At the DFT-HSE06 level, Zn6S2TeSe3 (space group P1) shows a Zn3SSe2–Zn3STe2 mixing energy (Cc endmembers as reference) of 8.385 meV per atom.